Simulation summary

[r2SCANh] CdLiO2Rb (space group C2/m, #12), +2% (001) biaxial strain: calculated bandgap energy = 2.4 eV
[AM05] GeI2Sr4Te (space group P2/m, #10): formation energy = -1.3 eV atom⁻¹